DFT results

| formula | space group | case | method | remark | maximum zone-center phonon frequency (no LO-TO splitting) [cm^-1] |
|---|---|---|---|---|---|
| MgHgSn2As3P | P1 | +1.5% biaxial strain in the (001) plane | PET-OMat-S (machine-learned potential) | without LO-TO splitting | 316 |
| LaYO2 | R-3m | - | GAM | without LO-TO splitting | 541 |
| HfPtNiSi2 | I-4m2 | - | GAM | without LO-TO splitting | 610 |
| LaAuSe2 | C2/m | - | DFT-r2SCAN | without LO-TO splitting | 233 |
| CdSe | P42/mnm | +1.2% shear strain between [110] and [001] | DFT-r2SCAN | without LO-TO splitting | 191 |
| GaAl2NP2 | Imm2 | - | DFT-PBEsol | without LO-TO splitting | 694 |
| CdSn3O4 | Amm2 | -1% biaxial strain in the (001) plane | rVV10 | without LO-TO splitting | 487 |
| Hf2GaAl | Fm-3m | - | MACE-MPA-0 (machine-learned potential) | without LO-TO splitting | 245 |